Simulation summary

r2SCAN meta-GGA gives Cs2TiO(P2O7) [Pnma] an E_f of -2.7 eV/atom.

r2SCAN+D4 gives HoB [Cmcm] an E_f of -0.5 eV/atom.